Simulation summary

the aqueous cleavage of the Ga-N bond of Ga(OH)2(H2O)-NHGa(OH)2(H2O) (a cluster model of GaN) by NH3, 3 further explicit waters, etchant at 1 mol/L, a path on which the metal first binds the new group; ωB97M-V/C-PCM//B3LYP-D4 (remark: this method missed its lab check; includes the metal's uptake of water; the metal may hold too few waters; forms with a further bridge, which can be much lower, were left out); Gibbs energy of the intermediate relative to the separated reactants (with the bond whole and a new group other than water on the metal, 25 °C): -24.6 kJ/mol
HCl etching of the Sn-O bond of the Sn(OH)₃-OGa(OH)₂(H₂O) cluster (model of an In, Ga, Zn or Sn oxide, e.g. IGZO or ITO) in water, 3 extra explicit H2O, [preassociated etchant] = 1 M, via initial coordination of the entering group to the metal; LC-ωPBE-D3(BJ)/SMD//B3LYP-D4 (remark: this method missed its lab check; includes the metal's uptake of water; the metal may hold too few waters; forms with a further bridge, which can be much lower, were left out); Gibbs energy of the intermediate relative to the separated reactants (with the bond whole and a new group other than water on the metal, 25 °C): -110.2 kJ/mol; Gibbs energy of the second transition state relative to the separated reactants (Sn-O breaks, 25 °C): -56.7 kJ/mol; Gibbs energy of the product complex relative to the separated reactants (25 °C): -94.8 kJ/mol